| crystal | symmetry | case | theory | remark | result |
|---|---|---|---|---|---|
| 4H-SiC | P63mc | Be on Si's site next to interstitial O, 4H polytype, charge -1, spin 1/2, on the quasi-cubic site of Si, about Cs symmetry, nucleus: C with 4 Si at 1.85 to 1.90 Å, 2.82 Å from the atom with the most spin, mean of 2 alike | r²SCAN on HSE06 geometries | in a test radical the isotropic part was over 25% off the all-electron value | carbon-13 contact hyperfine coupling 12.6 MHz; dipolar ¹³C hyperfine coupling constant T (A∥ = a_iso + 2T) 2.58 MHz |
| C | Fd-3m | Be on C's site next to Be on C's site, charge 0, spin 1, about C3v symmetry, nucleus: C with 3 C at 1.51 to 1.52 Å and 1 Be at 1.77 Å, with the most spin, mean of 3 alike | HSE06 | - | carbon-13 contact hyperfine coupling 44.2 MHz; dipolar ¹³C hyperfine coupling constant T (A∥ = a_iso + 2T) 17.6 MHz; net unpaired spin inside the atomic Voronoi polyhedron 0.293 electrons; s-orbital spin population in the atom's PAW sphere 0.018 electrons; p-orbital spin population in the atom's PAW sphere 0.193 electrons |